barium magnesium telluride (BaMgTe2) [R3m, No. 160] was studied in PBEsol, where its bulk modulus B equals 39 GPa.
Within rVV10, SnZrSe3Te [P3m1] is found to have a bulk modulus B of 33 GPa.
intermetallic Au3CuAg2 [C2/m, No. 12] was studied in r²SCAN, where its bulk modulus B equals 136 GPa.
zinc titanium fluoride (ZnTiF6) [Fm-3m, No. 225] was studied in SevenNet-0+D3(BJ) (machine-learned potential), where its bulk modulus B equals 84 GPa.
Within AM05, Sr2AsCl [R-3m, No. 166] is found to have a bulk modulus B of 32 GPa.
intermetallic Sr2Au [I4/mcm, No. 140] was studied in PET-MAD-S 1.6 (machine-learned potential), where its bulk modulus B equals 26 GPa.
Cu2HgCl2Br2 [C2, No. 5] was studied in PET-OMAD-S+D3(BJ) (machine-learned potential), where its bulk modulus B equals 25 GPa.
Cd3SSeTe [Imm2, No. 44] was studied in PBEsol, where its bulk modulus B equals 51 GPa.
Within PBEsol, intermetallic TiCu2Al [F-43m, No. 216] is found to have a bulk modulus B of 137 GPa.
Cd4Zn2SSe5 [P3m1, No. 156] was studied in PET-OMat-S (machine-learned potential), where its bulk modulus B equals 49 GPa.
In2Al2SSe3 [Cm, No. 8] was studied in PET-OMat-S+D3(BJ) (machine-learned potential), where its bulk modulus B equals 27 GPa.
Within PBEsol, HfPb2GeO8 [Cmm2, No. 35] is found to have a bulk modulus B of 176 GPa.
AlScIn2N4 [P2/m] was studied in PET-OMAD-S (machine-learned potential), where its bulk modulus B equals 202 GPa.
TaOsRh2 [P4/mmm] was studied in HSE06 (remark: doubtful: differences from other cells or methods may come from unequal k-meshes, smearings or other settings), where its bulk modulus B equals 322 GPa.
CsCdP [P63/mmc] was studied in PET-OMat-S (machine-learned potential), where its bulk modulus B equals 25 GPa.
Within PET-OMAD-S (machine-learned potential), intermetallic Be4IrIn [F-43m, No. 216] is found to have a bulk modulus B of 161 GPa.
Within PBEsol, CdIn2SiAsP3 [Cm, No. 8] is found to have a bulk modulus B of 70 GPa.
HfZrGe2O8 [I-4m2, No. 119] was studied in PET-MAD-S 1.6 (machine-learned potential), where its bulk modulus B equals 214 GPa.
Hg2As3P [Pc, No. 7] was studied in PBEsol, where its bulk modulus B equals 53 GPa.
Within PBEsol, barium platinum zinc silicide (BaPtZn2Si) [I4mm, No. 107] is found to have a bulk modulus B of 80 GPa.
Within PET-OMAD-S (machine-learned potential), TaW2B6 [R-3m] is found to have a bulk modulus B of 290 GPa.
Ga3Al3Sb4As2 [P3m1, No. 156] was studied in PBEsol, where its bulk modulus B equals 58 GPa.
Within rVV10, TaSnSSe3 [P3m1, No. 156] is found to have a bulk modulus B of 39 GPa.
Within MACE-MPA-0 (machine-learned potential), intermetallic HfV2Pd2 [Cmcm, No. 63] is found to have a bulk modulus B of 135 GPa.